1. ordered Hf0.5Ti0.5IrCuGa in P-4m2: PBEsol+DMFT largest lasting magnetic moment of any d shell in the paramagnetic regime 0.132 Bohr magnetons, largest unscreened (instantaneous) d-shell local moment 1.556 Bohr magnetons, quasiparticle mass enhancement factor m*/mb 1.047
2. NbScP2 in R-3m: PBEsol+DMFT largest lasting magnetic moment of any d shell in the paramagnetic regime 0.138 Bohr magnetons, largest unscreened (instantaneous) d-shell local moment 1.744 Bohr magnetons, quasiparticle mass enhancement factor m*/mb 1.092